First-principles data

DFT-PBEsol gives intermetallic TiNbRu2 [Fm-3m, #225] (at 5 GPa) a min. optical phonon freq. at Γ (imag. as negative) of 187.4 cm^-1. r2SCAN+D3(BJ) predicts that SnGeS2Te2 [Pm] (at 1.5 GPa) has a density of electronic states g(E) within roughly 0.2 eV on either side of the Fermi level of 0.395 states/eV per atom.